According to SCAN, tetragonal TiVN (space group P4/nmm) has a V/N of 10.9 Å3/atom. According to DFT-PBEsol, tetragonal Ag2CuTaTe4 (space group P-42m) (pressure: 1.5 GPa) (remark: without LO-TO splitting) has a highest phonon wavenumber at q = 0 (without LO–TO splitting) of 214 1/cm. According to DFT-r2SCAN, monoclinic Li2LaRhO4 (space group P2/m) has a formation energy from the elements of -2.10 eV atom⁻¹. According to DFT-HSE06, InBiS2 (space group R3m) has a computed bandgap energy of 1.23 eV.